Al diffusion along the Σ3 (111)[1-10] symmetric tilt grain boundary in fcc Rh was studied in r2SCAN (remark: this method missed its lab check), where its segregation energy from its most stable site in bulk Rh (negative if bound) equals -0.08 eV.
Within PBEsol, F hopping along the coincidence-site interface of Rh(111) with Si-terminated cubic 3C-SiC(111) (matched at 4:3 surface cells, rotated by 30°, SiC strained by 0.7% and 0.7%) (remark: the same calculation in r2SCAN missed its lab check; an idealized interface) is found to have a segregation energy from its most stable site in bulk Rh (negative if bound) of -2.11 eV.